crystal & space group & case & theory & result \\
\hline
orthorhombic Mg$_{2}$NbSb$_{3}$ & #63 & - & HSE12s & calculated band gap 0.00 eV \\
Y2RhZn6 & P-3m1 & - & r²SCAN & energy of formation -0.44 eV/atom \\
VPtGa & Cmcm & neutral Pt-on-Ga antisite, 24-atom cell, from the pure elements & PET-OMat-S (machine-learned potential) & defect formation energy -0.33 eV \\
tetragonal RhCo & #99 & - & BEEF-vdW & net moment 0.98 μB/atom \\
monoclinic Ge$_{2}$Si$_{3}$(110) surface & #15 & H-terminated 9.4 Å slab & HSE06 & calculated smallest direct gap 2.791 eV; surface energy relative to the bulk and H2 molecules 0.271 J/m² \\
AlB2-type ScZn$_{2}$ & - & - & vdW-DF2 & density of states within about 0.4 eV of the Fermi level 0.728 states/eV per atom \\
monoclinic Cd$_{4}$OSe$_{2}$S & #7 & - & HSE06 & calculated band gap 1.45 eV \\
triclinic Ca$_{2}$Zn$_{2}$Bi$_{3}$ & #2 & neutral interstitial Bi, 28 atoms per supercell, pure elements as reference & PBEsol & defect formation energy 1.30 eV \\
trigonal Mg$_{2}$CdHgTe$_{4}$ & #156 & Hg-site Bi, 1-in-4 replacement & HSE06 & calculated gap between filled and empty levels 0.000 eV \\
trigonal CdHg$_{2}$ZnS$_{4}$ & #156 & Cd-site Ga, 1-in-4 replacement & LDA & calculated gap between filled and empty levels 0.000 eV \\
trigonal Ni$_{3}$Au$_{2}$CuSn$_{6}$(10$\bar{1}$0) surface & #162 & film thickness 6.1 Å & N12 & work function 3.95 eV \\
Ca$_{6}$AuSb$_{2}$ & - & (10-10) film, thickness ≈ 14 Å, indices referred to the ordered cell, Sr substituted for the outermost Ca & PBEsol & density of states within about 0.2 eV of the Fermi level 0.459 states/eV per atom \\